First-principles data

ωB97M-V/SMD//B3LYP-D4 run on the aqueous cleavage of the Si-Si bond of SiH2(SiH3)-SiH3 (a cluster model of silicon) by F⁻, 2 further explicit waters, etchant at 1 mol/L, associative path (remark: this method missed its lab check; no saddle was found, so a constrained structure stands in for it) finished: electronic energy change from the separated reactants to the second transition state, in which the Si–Si bond is cleaved = 36.5 kJ/mol
ωB97M-V/SMD//B3LYP-D4 run on Nb–N bond cleavage in NbO(OH)2-NHNbO(OH)2 (a cluster model of an oxidized niobium nitride surface) by HCl in aqueous solution, 3 further explicit waters, etchant at 1 mol/L, its parts already together, a path on which the metal first binds the new group (remark: this method missed its lab check; includes the metal's uptake of water; the metal may hold too few waters; forms with a further bridge, which can be much lower, were left out) finished: ΔE(TS2, Nb–N cleavage + H transfer) vs. separated reactants = -140.0 kJ/mol